We ran GGA-PBEsol on a neutral Al-on-Sc antisite (AlSc) in cubic ordered Sc₀.₂₅Al₀.₇₅N in Pm3̄m, #221 (32-atom cell, from the pure elements) and found that its defect formation energy is -0.10 eV. We ran GGA-PBE on a neutral native Ge interstitial (Geᵢ) in zinc-blende Si₀.₅Ge₀.₅ in F4̄3m, #216 (32-atom cell, Si-rich) (remark: doubtful) and found that its defect formation energy is 3.73 eV. We ran rSCAN on a neutral P monovacancy (VP) in orthorhombic AlP in Imm2, #44 (under -1% of biaxial strain in the (110) plane, 32-atom cell, Al-rich) (remark: doubtful: it includes the strain energy of another functional's geometry) and found that its defect formation energy is 3.17 eV. When a neutral Ge-on-Sn antisite (GeSn) (next to 2 Ge and 2 Si) in orthorhombic ordered Sn₀.₁₈₇₅Si₀.₁₈₇₅Ge₀.₆₂₅ in Imm2, #44 (32-atom cell, from the pure elements) is calculated with MACE-MPA-0 (machine-learned potential), the defect formation energy is -0.10 eV. When a neutral Ge vacancy (site 1 of 2) in Ge2STe in Cm (36-atom cell, from the pure elements) is calculated with GGA-PBE (remark: doubtful: it includes the strain energy of another functional's geometry), the defect formation energy is 0.30 eV. When a neutral Ga vacancy (site 1 of 5) in Ga5AlAs6 in P3m1 (48-atom cell, from the pure elements) is calculated with PET-OMat-S+D3(BJ) (machine-learned potential), the defect formation energy is 2.87 eV. When a neutral C monovacancy (VC) in tetragonal CSi in I4/mmm, #139 (under +2% of biaxial strain in the (001) plane, 32-atom cell, Si-rich) is calculated with GGA-PBEsol, the defect formation energy is 1.13 eV. We ran GGA-PBEsol on a neutral N vacancy (next to 3 Al and 1 In) in InAlN2 in P3m1 (36-atom cell, from the pure elements) and found that its defect formation energy is 3.90 eV. We ran rev-vdW-DF2 on a neutral Nb-on-Ru antisite (NbRu) (14-fold site) in orthorhombic Al₂NbRu₃ in Cmmm, #65 (24-atom cell, from the pure elements) (remark: doubtful: it includes the strain energy of another functional's geometry) and found that its defect formation energy is 1.70 eV. We ran GGA-PBE on a neutral Mg monovacancy (VMg) (site 6 of 7) in orthorhombic BiMg₁₄Si in Amm2, #38 (32-atom cell, from the pure elements) (remark: doubtful) and found that its defect formation energy is 0.20 eV. We ran PET-OMat-S (machine-learned potential) on neutral H at an interstitial site (Hᵢ) in 3R-AgInO₂ (28-atom cell, from the pure elements) and found that its defect formation energy is 0.33 eV. When a neutral Bi-on-Al antisite in orthorhombic InAlAsBi in Pmm2 (32-atom cell, chemical potentials of the pure elements) is calculated with vdW-DF-cx (remark: doubtful: it includes the strain energy of another functional's geometry), the defect formation energy is 1.42 eV.